Simulation summary

Ba3ZnAs2O (P4/mmm, No. 123); r2SCAN; atomic volume 33.3 Å^3/atom
NiAgSn2 (P21/m, No. 11); PBEsol; atomic volume 18.6 Å^3/atom